Simulation summary

We ran PET-OMat-S (machine-learned potential) on orthorhombic Nb2MoAl9 [Fmmm, orthorhombic] and found that its elastic-constant Debye temperature TD is 588.6 K. When monoclinic Sn3Si3GeC3 [Cm, monoclinic] is calculated with MACE-MPA-0 (machine-learned potential), the mean atomic volume is 17.2 A^3/atom. We ran DFT (LDA) on perovskite KTaO3 (uniaxial [110] strain of +0.5%) and found that its E_strain is 0.303 meV per atom and its stress along the uniaxial loading direction (positive for tension) is 1.557 GPa. We ran N12 on cubic Mn2CoAl [F-43m, cubic] (+3% equibiaxial strain in (110)) (remark: doubtful) and found that its minimum optical phonon frequency ω_min at the Γ point (imaginary modes negative) is 255.3 1/cm. When monoclinic Cd2Zr3O8 [C2/m, monoclinic] (uniaxial [001] strain of -1.6%) is calculated with DFT-r2SCAN, the unit-cell parameter a is 10.74 Å, the lattice parameter b is 6.476 Å, the c lattice constant is 5.447 Å, the mass per unit volume is 5.678 g cm⁻³, the average nearest-neighbor distance ⟨dNN⟩ is 2.097 Å and the shortest bond length from O to its first coordination sphere is 2.052 Å. When Hf2Nb2CN3 [Pmm2] is calculated with DFT-PBEsol, the minimum optical phonon frequency ω_min at the Γ point (imaginary modes negative) is 105.0 1/cm. When MgCdZn2O4 [Amm2] is calculated with PET-OMAD-S (machine-learned potential), the minimum optical phonon frequency ω_min at the Γ point (imaginary modes negative) is 48.41 1/cm, the average lattice thermal conductivity at 300 K is 7.333 W m⁻¹ K⁻¹ and the mean phonon thermal conductivity κph at 300 K, excluding phonon-isotope scattering is 7.582 W m⁻¹ K⁻¹. When Sr3FeCu2O6 [C2/m] is calculated with DFT-HSE06, the total magnetic moment per atom is 0.33 μB per atom.